Calculated properties

We ran r²SCAN-D4//PBE0-D3(BJ) on the gas-phase reaction Al(C2H5)Cl2 → AlHCl2 + C2H4 (remark: the same calculation in ωB97M-V missed its lab check on main-group barriers) and found that its ΔH‡_298 (single step) is 137.6 kJ/mol.

When the gas-phase reaction Si(CH3)3(NHSi(CH3)3) + Si(OH)3(Si(OH)3) → Si(CH3)3(Si(OH)3) + Si(CH3)3(NHSi(OH)3) (second reactant: a molecular model of an oxygen vacancy, which is an Si-Si bond; surface modeled: silica) is calculated with r²SCAN-D4//ωB97X-D3(BJ) (remark: not checked against measurements), the Δ‡H at 298 K (singlet PES, referenced to separated reactants) is 113.2 kJ/mol.

We ran CCSD(T)//PBE0-D3(BJ) on the gas-phase reaction RuCp(allyl)(CO) + H2 → Ru(allyl)H(CO) + CpH (remark: not checked against measurements; the saddle lies below the separated products; oxidative addition wasn't searched) and found that its one-step barrier height in enthalpy at 298 K with respect to the free reactants is 201.6 kJ/mol.

We ran r²SCAN-D4//PBE0-D3(BJ) on the gas-phase reaction Ge2H6 + H2O → GeH2(GeH3)(OH) + H2 (remark: not checked against measurements; the barrier from the reactants' complex may be much higher) and found that its one-step barrier height in enthalpy at 298 K with respect to the free reactants is 180.6 kJ/mol.

When the gas-phase reaction SiF4 + H2S → SiF3(SH) + HF is calculated with ωB97M(2)//PBE0-D3(BJ) (remark: not checked against measurements; the barrier from the reactants' complex may be much higher), the one-step barrier height in enthalpy at 298 K with respect to the free reactants is 174.0 kJ/mol.

We ran CCSD(T)//PBE0-D3(BJ) on the gas-phase reaction Sc(NMe2)3 + NH3 → Sc(NH2)(NMe2)2 + HNMe2 (remark: not checked against measurements; the saddle lies below the separated products; the reactants first form a complex; the barrier from the reactants' complex may be much higher) and found that its one-step barrier height in enthalpy at 298 K with respect to the free reactants is -58.2 kJ/mol.

When the gas-phase reaction Nb(NEtMe)5 + NH3 → Nb(NH2)(NEtMe)4 + HNEtMe is calculated with ωB97M-V//PBE0-D3(BJ) (remark: not checked against measurements; the barrier from the reactants' complex may be much higher), the one-step barrier height in enthalpy at 298 K with respect to the free reactants is 31.8 kJ/mol, the GTS − ΣG(separated reactants) at 298 K and 1 bar, one step is 82 kJ/mol, the GTS − ΣG(separated reactants) at 500 K and 1 bar, one step is 115 kJ/mol and the GTS − ΣG(separated reactants) at 700 K and 1 bar, one step is 148 kJ/mol.

We ran CCSD(T)//PBE0-D3(BJ) on the gas-phase reaction GaH3 + NH3 → GaH2(NH2) + H2 (remark: not checked against measurements; the barrier from the reactants' complex may be much higher) and found that its one-step barrier height in enthalpy at 298 K with respect to the free reactants is 63.9 kJ/mol.

When the gas-phase protolysis Rh(cod)Cp + HCl → Rh(cod)Cl + CpH (cod: 1,5-cyclooctadiene) is calculated with ωB97M-V//ωB97X-D3(BJ) (remark: this method missed its lab check on activation energies), the Δ‡H at 298 K (singlet PES, referenced to separated reactants) is 83.2 kJ/mol.

When the silylation channel of the gas-phase VOCl3 + Si2H6 reaction leading to VO(SiH3)Cl2 + SiH3Cl is calculated with PW6B95-D3(BJ)//ωB97X-D3(BJ) (remark: not checked against measurements), the Δ‡H at 298 K (singlet PES, referenced to separated reactants) is 120.7 kJ/mol.

We ran r²SCAN-D4//PBE0-D3(BJ) on the gas-phase reaction ZnCl(NHMe) → ZnHCl + HN=CH2 (remark: not checked against measurements) and found that its ΔH^‡(298 K), single step is 170.6 kJ/mol.

When the gas-phase reaction Al(NEt2)3 → AlH(NEt2)2 + EtN=CHMe is calculated with ωB97M-V//PBE0-D3(BJ) (remark: not checked against measurements), the ΔH^‡(298 K), single step is 153.8 kJ/mol, the one-step activation free energy at 298 K and 1 bar is 156 kJ/mol, the one-step activation free energy at 500 K and 1 bar is 157 kJ/mol and the one-step activation free energy at 700 K and 1 bar is 158 kJ/mol.

We ran RPBE//PBE0-D3(BJ) on the gas-phase reaction SiBr2(CH3)2 → SiBr(CH2)(CH3) + HBr (remark: the same calculation in ωB97M-V missed its lab check on main-group barriers; the saddle lies below the separated products) and found that its ΔH‡_298 (single step) is 268.7 kJ/mol.

When the gas-phase silylation TaBr5 + SiHCl3 → Ta(SiCl3)Br4 + HBr is calculated with r²SCAN-D4//ωB97X-D3(BJ) (remark: not checked against measurements), the Δ‡H at 298 K (singlet PES, referenced to separated reactants) is 133.6 kJ/mol.

When the gas-phase reaction AlH2(iPr-amd) → AlH(CH3CH(CH3)NC(CH2)NCH(CH3)CH3) + H2 (iPr-amd: N,N'-diisopropylacetamidinate) is calculated with optB88-vdW//PBE0-D3(BJ) (remark: the same calculation in ωB97M-V missed its lab check on main-group barriers), the ΔH‡_298 (single step) is 192.8 kJ/mol.

When the gas-phase reaction InH2(vinyl) → InH + C2H4 is calculated with ωB97M-V//PBE0-D3(BJ) (remark: not checked against measurements), the ΔH^‡(298 K), single step is 232.3 kJ/mol, the one-step activation free energy at 298 K and 1 bar is 231 kJ/mol, the one-step activation free energy at 500 K and 1 bar is 231 kJ/mol and the one-step activation free energy at 700 K and 1 bar is 231 kJ/mol.

When the homogeneous gas-phase reaction of the Al(N(CH3)2)3 precursor with SiH4 (silylated product Al(N(CH3)2)2(SiH3), byproduct HN(CH3)2) is calculated with PBE0-D3(BJ)//ωB97X-D3(BJ) (remark: not checked against measurements), the Δ‡H at 298 K (singlet PES, referenced to separated reactants) is 80.3 kJ/mol.

When the gas-phase oxidative-addition pathway from RuCl2(CO)2 + NH3 to RuH(NH2)Cl2(CO)2 is calculated with ωB97M-V//ωB97X-D3(BJ) (remark: this method missed its lab check on activation energies), the Δ‡H at 298 K (singlet PES, referenced to separated reactants) is 78.6 kJ/mol.

When the gas-phase reaction V(OiPr)4 + NH3 → V(NH2)(OiPr)3 + iPrOH is calculated with PBE0-D3(BJ) (remark: not checked against measurements; the barrier from the reactants' complex may be much higher), the one-step barrier height in enthalpy at 298 K with respect to the free reactants is 61.8 kJ/mol and the S(TS) − ΣS(separated reactants) at 298 K and 1 bar, one step is -169 J/(mol K).

We ran r²SCAN-D4//ωB97M-V on the gas-phase reaction Ti(nBu)(NMe2)3 → TiH(NMe2)3 + C4H8 (C4H8: 1-butene) (remark: not checked against measurements) and found that its ΔH^‡(298 K), single step is 147.1 kJ/mol.

When the gas-phase formation of InCl2I and HCl from InCl3 and HI by protonolysis is calculated with PBE0-D3(BJ)//ωB97X-D3(BJ) (remark: the same calculation in ωB97M-V missed its lab check on activation energies), the Δ‡H at 298 K (singlet PES, referenced to separated reactants) is -30.0 kJ/mol.

We ran ωB97M(2)//PBE0-D3(BJ) on the gas-phase reaction Te(OtBu)2 + NH3 → Te(NH2)(OtBu) + tBuOH (remark: not checked against measurements; the barrier from the reactants' complex may be much higher) and found that its one-step barrier height in enthalpy at 298 K with respect to the free reactants is 94.1 kJ/mol.

When the gas-phase reaction Hf(iBu)(OMe)3 → HfH(OMe)3 + Me2C=CH2 is calculated with CCSD(T)//PBE0-D3(BJ) (remark: not checked against measurements), the ΔH^‡(298 K), single step is 136.1 kJ/mol.

When the gas-phase reaction SiCl3(CH2CH2CH3) + Si(OH)2(OSiH3)2 → Si(OH)(OSiH3)2(OSiCl2(CH2CH2CH3)) + HCl (second reactant: a molecular model of a geminal silanol; surface modeled: silica) is calculated with PW6B95-D3(BJ)//ωB97X-D3(BJ) (remark: not checked against measurements; part of the path wasn't followed, so the barrier may be higher), the Δ‡H at 298 K (singlet PES, referenced to separated reactants) is 42.8 kJ/mol.